Task: estimate the LDA (VWN) result for a sheet of InS.
Answer: calculated band-gap energy 1.70 eV

Task: estimate the PBE0 result for SnGeS3Se (P3m1) (1 + 1 superlattice) (remark: doubtful: the step to a band edge, which was taken from another method's bands, may not hold here).
Answer: calculated band-gap energy 0.93 eV

Q: What does AM05 give for wurtzite InSb (P63mc)?
A: The calculated band-gap energy is 0.00 eV.
In the lab, InSb (ZnS type, F-43m) shows a band gap of 0.17 eV (298 K).

Q: What does rev-vdW-DF2 give for a sheet of PbBr2 (two layers, turned 180°, Br over a deeper Br)?
A: The calculated band-gap energy is 2.66 eV.

Q: What does DFT (PBEsol) give for HgZnSiS4 (I-4)?
A: The calculated band-gap energy is 1.64 eV.

Q: What does HSE06@PBE give for LaBiTe2F2 (P3m1) (2 + 2 superlattice)?
A: The calculated band-gap energy is 1.23 eV.

Q: What does DFT (PBE) give for AlGaNP (Pm) (2 + 2 superlattice)?
A: The calculated band-gap energy is 0.00 eV.

Task: estimate the HSE06@PBE result for MgSn₂Br₆ (P3̄1m).
Answer: calculated band-gap energy 2.35 eV

Q: What does PBE0@PBE give for Li₂SrTaNbO₇ (I4mm) (superlattice period 1 + 1)?
A: The calculated band-gap energy is 4.25 eV.

Q: What does hybrid DFT (HSE06) give for a freestanding sheet of ScBiSe₂Te?
A: The calculated band-gap energy is 1.26 eV.

Task: estimate the DFT (PBEsol) result for ordered Mo₀.₅W₀.₅B₂ (P3̄m1) (superlattice period 4 + 4).
Answer: calculated band-gap energy 0.00 eV

Q: What does GW (G₀W₀@PBE) give for ordered Al₀.₅In₀.₅BN₂ (P3m1) (superlattice period 1 + 1)?
A: The calculated band-gap energy is 1.88 eV.

Q: What does revPBE give for Ruddlesden–Popper Li₂SrNb₂O₇ (I4/mmm)?
A: The calculated band-gap energy is 1.55 eV.

Task: estimate the DFT (PBE) result for Al2AsP (P3m1) (4 + 4 superlattice).
Answer: calculated band-gap energy 1.47 eV

Task: estimate the rSCAN result for ordered NbAs₀.₅P₀.₅ (Imm2).
Answer: calculated band-gap energy 0.00 eV

Task: estimate the hybrid DFT (HSE06) result for CdZnS2 (P3m1).
Answer: calculated band-gap energy 2.28 eV